Simulation summary

## triclinic Al8Cd8Sb8SeTe7(011) (P1)
r2SCAN results
surface formation energy: 0.55 J m⁻²